{"compound": "amorphous InGaZnO4 (cooled at 3 K/ps)", "system": "H atom (of a hydroxyl; nearest O at 0.988 and 1.77 Å; its O has Zn at 1.97 Å (which has 4 O), Zn at 2.05 Å (4 O), In at 2.23 Å (6 O)) at interstitial H (charge +1; as a hydroxyl; nearest metals In at 2.3 Å, Zn at 2.4 Å, Zn at 2.4 Å, Ga at 2.7 Å and In at 2.8 Å)", "method": "HSE06 on r2SCAN geometries", "remark": "such values missed their lab check, which had only other elements; a learned potential made the glass; includes a lasting rearrangement of the glass", "²H NMR quadrupolar coupling parameter C_Q [MHz]": 0.226, "electric field gradient asymmetry parameter": 0.01}